## tetragonal Rh₂LaCa (space group P4/mmm, No. 123), neutral V_La, 32-atom cell, μ_i = μ_i(pure element)
hybrid DFT (HSE06) results
remark: doubtful: it includes the strain energy of another functional's geometry
defect formation energy: 3.89 eV

## trigonal Ga₃InP₂As₂ (space group P3m1, No. 156), neutral V_Ga (next to 3 As and 1 P), 32-atom cell, μ_i = μ_i(pure element)
DFT-PBEsol results
defect formation energy: 3.31 eV